gaseous Cu(acac) (name: (acetylacetonato)copper) was studied in ωB97X-D3(BJ), where its ZPVE equals 3.079 eV.
Within CCSD(T)//ωB97X-D3(BJ), the gas-phase dissociative ionization e⁻ + BBr3(SMe2) → BBr3⁺ + Me2S + 2 e⁻ (remark: not checked against measurements) is found to have a thermochemical threshold at 0 K of 11.30 eV.
H2 adsorbed on Ge(100)-(2×1), with one Cl on each dimer atom (coverage 0.78 per nm², intact) was studied in RPBE-D3//r²SCAN+rVV10 (remark: not checked against measurements), where its binding energy to the surface (negative if bound) equals -0.05 eV.
Within LAK on r²SCAN geometries, an O atom (bonded to 1 In, 1 Ga and 1 Zn at 1.81 to 2.08 Å) in amorphous InGaZnO4 of low density (4.75 g/cm³) (defect-free, quenched sample 1) (remark: such values missed their lab check; a learned potential made the glass) is found to have a C_Q (e²qQ/h) of ¹⁷O of -4.02 MHz.
Within rev-vdW-DF2, TiZn16 (Cmcm, No. 63) (remark: not checked against measurements) is found to have a ΔfG at T = 200 °C within the harmonic approximation of -0.048 eV atom⁻¹, a ΔfG at T = 300 °C within the harmonic approximation of -0.047 eV atom⁻¹ and a ΔfG at T = 400 °C within the harmonic approximation of -0.045 eV atom⁻¹.
Within a mean-field microkinetic model on r²SCAN+rVV10//rev-vdW-DF2 (worse than guessing on published processes), Ir thermal ALD on Ir(211) with IrF6 as the precursor and HCOOH as the co-reactant (doses: 10 Pa for 2 s then 100 Pa for 10 s, with 5 s purges) (remark: this model missed its lab check; every site acts as a step edge in the model; the window has gaps) is found to have a maximum ALD window temperature in a 50–400 °C scan of 300 °C.
Within r²SCAN-D4//ωB97X-D3(BJ), the reaction SnCl(OH)3(g) + e⁻ → Sn(OH)3⁻(g) + Cl(g) (remark: not checked against measurements) is found to have a thermochemical threshold at 0 K of 0.80 eV.
Ba- and Nb-codoped o-ZrO2 (Pca2₁), Ba at 3.12% and Nb at 6.25% of the cation sublattice (stress-free, one quasi-random Zr29Nb2BaO64 cell, single domain, axis 1 the long one and 3 along the polarization as counted from fluorite) was studied in DFT (PBEsol) (remark: not checked against measurements), where its piezo coefficient d33 equals -2.9 pm/V, its piezo coefficient d31 equals -4.0 pm/V, its piezo coefficient d32 equals -3.0 pm/V, its piezo coefficient d15 equals -3.0 pm/V, its piezo coefficient d24 equals 12.0 pm/V and its d33,f with in-plane substrate clamping, along c equals -5.14 pm/V.
Within r²SCAN+rVV10, a free-standing (110) film of 6 cation layers cut from tetragonal (P42/nmc) ZrO2 (indexed on a 3.6 × 3.6 × 5.2 Å cell, at -1.5% biaxial strain, bare) (remark: not checked against measurements; only metastable; rough) is found to have an E(triplet) − E(singlet) of 4.4 eV.
Within rev-vdW-DF2, the reaction Sc(C2H5)Cp2* + H* → ScCp2* + C2H6* on Al/Sc-terminated Al3Sc(111) is found to have a r(Sc···C) of the scissile bond in the transition structure of 2.44 Å, a carbon-hydrogen distance in the activated complex (bond being formed) of 1.81 Å, a magnitude of the imaginary frequency at the transition state in the rigid-slab approximation of 408 cm⁻¹, a net adsorbate charge at the transition state from Bader analysis of -0.62 e and a ZPE correction to Ea,fwd of -0.04 eV.
Within hybrid DFT (HSE06), the (Zn_Si + V_Si) complex in diamond cubic silicon (Fd-3m, No. 227) (charge -1, spin 1/2, about Cs symmetry, nucleus: Si with 3 Si at 2.36 to 2.40 Å and 1 Zn at 2.72 Å, 4.13 Å from the atom with the most spin, mean of 2 alike) (remark: rough, as it's sensitive to the k-mesh; the isotropic part lacks core polarization) is found to have a Fermi-contact hyperfine coupling a for silicon-29 of -56.6 MHz and an anisotropic part b of the silicon-29 hyperfine interaction (where A∥ = a + 2b) of -4.97 MHz.
the gas-phase protolysis HfF4 + HCl → HfClF3 + HF was studied in r²SCAN-D4//ωB97X-D3(BJ) (remark: the same calculation in ωB97M-V missed its lab check on transition metals' reaction enthalpies), where its H(products) − H(reactants) at 298 K equals 24.3 kJ/mol.
Cu3Au-type Mg3In was studied in DFT (PBEsol), where its cell parameter a equals 4.4529 Å.
Within DFT (r2SCAN), Pt7Cu (Fm-3m) (r2SCAN structure) is found to have a ⟨vF⟩ of 5.54 ×10⁵ m/s.
Cu3Au-type TiIr3 was studied in r²SCAN+SOC (remark: not checked against measurements), where its Fermi surface area (both spin channels included) equals 35.4 Å⁻², its ⟨vF⟩ equals 5.34 ×10⁵ m/s and its electronic density of states at the Fermi energy, N(EF) equals 0.679 states/(eV atom).
an extra Co atom in amorphous SiOCN with 11% H (charge 0, mean over cells' lowest sites) was studied in HSE06 on r²SCAN geometries (remark: not checked against measurements; the glass is a bond-switching model), where its dissolution energy with respect to a free Co atom equals -1.69 eV.